Calculated properties

We ran r²SCAN on the (10-10) facet of TiCu₂ intermetallic (P6/mmm) (thickness t = 14.5 Å) and found that its average nearest-neighbor distance is 2.462 angstrom, its film thickness measured between the outermost atomic centers is 13.36 angstrom and its closest atom–atom distance is 2.429 angstrom.
We ran r2SCAN+SOC on a substitutional tin impurity at the vanadium site (12-fold site) in vanadium boride V₃B₂ (P4/mbm) (1 of 18 replaced) and found that its DOS near E_F (about ±0.4 eV) is 0.376 states/eV per atom.
We ran r²SCAN on Cu₂Ba₂SSe₂ (P-1) (remark: doubtful) and found that its harmonic mean of the directional hole effective masses is 0.691 mₑ.
When a neutral vacant selenium site (site 2 of 2) in SnPbSSe (Cm) (36-atom supercell, referenced to the pure elements) is calculated with HSE (remark: doubtful: it includes the strain energy of another functional's geometry), the formation enthalpy is 2.26 eV.
We ran AM05 on TiTaCo₂Al₂ intermetallic (Pm) and found that its DOS near E_F (about ±0.4 eV) is 0.685 states/eV per atom.
When K₂AuBi intermetallic (Cmcm) is calculated with HSE, the theoretical largest E_g near the Fermi energy is 1.420 eV and the theoretical HOMO-LUMO gap is 1.420 eV.
When As substituting for Se in FrScSe2 (P63/mmc) (1 in 16) is calculated with r²SCAN, the net μ_spin per cell is 1 μB and the largest local magnetic moment (spin contribution) is 0.420 μB.
When the (11-20) facet of Ni₂CuAl₄ intermetallic (R3m) (thickness t = 4.1 Å) is calculated with DFT-LDA, the vacuum work function is 4.43 eV.